Computed values

HSE06 hybrid DFT predicts that chlorine replacing carbon in beta-silicon carbide (q = +2, spin S = 1/2) (remark: from a small supercell, whose images affect the defect strongly) has a Cl–Si distance to the 4 nearest Si neighbors of 2.29 Å and a harmonic chlorine–silicon stretch constant for the 4 closest silicon atoms of 2.0 eV/Å².